Simulation summary

At the r2SCAN+rVV10//rev-vdW-DF2 level, the reaction SiN(C(CH3)(NCH3))(CH3)* → Me-amd* + Si* on Ru(10-15) (Me-amd: N,N'-dimethylacetamidinate) (remark: the same calculation in rev-vdW-DF2 missed its lab check) shows an activation barrier relative to the adsorbed reactant of 0.53 eV. According to r2SCAN+rVV10//rev-vdW-DF2, the reaction PhEt* → cyclo[C(CHCH3)CHCHCHCHCH]* + H* on Mo(111) (PhEt: ethylbenzene) (remark: the same calculation in rev-vdW-DF2 missed its lab check) has an activation barrier relative to the adsorbed reactant of 0.27 eV and an ETS relative to the gas-phase reactant of -2.14 eV.